crystal	case	functional	remark	formation energy in the Ir-rich limit (bulk Ir reference) [eV]	solution energy referenced to the isolated Ir atom [eV]
Ir_i in amorphous La2Si2O7	defect charge 0, energetically preferred site of each cell, arithmetic mean over cells	PBEsol on r²SCAN geometries	not checked against measurements; a learned potential made the glass	3.48	-4.89